Simulation summary

Within r2SCAN, Tc in Cu is found to have a sensitivity of stacking-fault energy to solute concentration of 0.608 mJ/m² per at.%, a stacking fault energy (SFE) of the pure host of 51.1 mJ/m² and a misfit volume ΔV of 4.33 Å3.